Computed values

Calculations on tetragonal BaNiIrGe2 [I-4m2, No. 119] with DFT-r2SCAN yield an interband ε2 (3 eV) of 9.8 and an interband ε2 (5 eV) of 6.7.
With DFT-r2SCAN, we obtain for trigonal Fe4NiIr7 [P-3m1, No. 164] a resistivity times mean free path along worst axis of 28.5 ×10⁻¹⁶ Ω m² and a spin polarisation of current of 5 %.
Calculations on GaPOSe3 [P1] with DFT-r2SCAN yield an electron density of states mass of 2.2 m_e, an effective density of conduction states at 300 K of 8.4e+19 per cm³, a distance to the next conduction band of 0.44 eV, a hole mass of 1.4 m_e, a hole density of states mass of 2.6 m_e and an effective density of valence states at 300 K of 1.1e+20 per cm³.
Calculations on cubic Tl3PaF8 [Pm-3m, No. 221] with DFT-r2SCAN yield a mean Bader basin volume (Tl) of 29.7 Å³, a mean Bader basin volume (Pa) of 15.0 Å³ and a mean Bader basin volume (F) of 15.1 Å³.